First-principles data

- monoclinic HfO2 (space group P21/c), Rh on Hf's site, net spin 0 μB at charge -1 and 1 μB at charge -2: DD-r2SCAN (remark: the host also self-traps holes; such values missed their lab check) vertical emission energy if radiative (hole capture at charge -2) 3.05 eV, vertical photoionization energy (hole release from charge -1) 5.85 eV
- β-Si3N4 (space group P63/m), Si on N's site next to a vacancy of N, on the N site with 3 Si neighbours at a mean 1.73 Å and the N site with 3 Si neighbours at a mean 1.74 Å, net spin 0 μB at charge 0 and 1 μB at charge -1, in a metastable form at charge -1: HISS (remark: one charge is never the lowest (negative U); such values missed their lab check) vertical emission energy if radiative (electron capture at charge 0) 1.50 eV, vertical photoionization energy (electron release from charge -1) 3.09 eV, vertical emission energy if radiative (hole capture at charge -1) 3.54 eV, vertical photoionization energy (hole release from charge 0) 5.12 eV
- low quartz (SiO2), Ag interstitial (Ag_{i}), μ_tot(q = 0) = 1 μB, μ_tot(q = -1) = 0 μB, q = -1 in a metastable atomic configuration: r2SCAN (remark: one charge is never the lowest (negative U); such energies were too low in their lab check) vertical emission energy if radiative (electron capture at charge 0) 0.33 eV, vertical photoionization energy (electron release from charge -1) 2.87 eV, vertical emission energy if radiative (hole capture at charge -1) 3.73 eV, vertical photoionization energy (hole release from charge 0) 6.28 eV
- diamond cubic Si, Cr on a lattice site (Cr_{Si}), spin-polarized, total moment 2 μB at charge state 0 and 3 μB at charge state -1: HSE06 (remark: may be a broken-symmetry spin state; such energies were too low in their lab check) vertical emission energy if radiative (electron capture at charge 0) 0.12 eV, vertical photoionization energy (electron release from charge -1) 0.42 eV, vertical emission energy if radiative (hole capture at charge -1) 0.72 eV, vertical photoionization energy (hole release from charge 0) 1.02 eV
- wurtzite GaN, In-vacancy pair (In_{Ga}–V_{N}), spin-polarized, total moment 0 μB at charge state +3 and 1 μB at charge state +2: r2SCAN (remark: one charge would lose its carrier to a band; such energies were too low in their lab check) vertical emission energy if radiative (electron capture at charge +3) 2.08 eV, vertical photoionization energy (hole release from charge +3) 0.28 eV
- 4H-SiC, H-N pair (H_{i}–N_{i}), spin-polarized, total moment 1 μB at charge state +1 and 0 μB at charge state 0: r2SCAN (remark: such energies were too low in their lab check) vertical emission energy if radiative (electron capture at charge +1) 1.83 eV, vertical photoionization energy (hole release from charge +1) 0.77 eV
- monoclinic ZrO2 (space group #14), F interstitial (F_{i}), μ_tot(q = 0) = 1 μB, μ_tot(q = -1) = 0 μB, q = -1 in a metastable atomic configuration: HSE06 (remark: such energies were too low in their lab check) vertical emission energy if radiative (electron capture at charge 0) 1.68 eV, vertical photoionization energy (electron release from charge -1) 5.07 eV